DFT results

diffusion of the As interstitial or interstitialcy along the Σ5 (210)[001] symmetric tilt grain boundary in diamond-cubic Si, charge 0 by PBEsol (remark: not checked against measurements) => energy change on moving the defect from bulk silicon to its segregation site (negative if trapped) -1.46 eV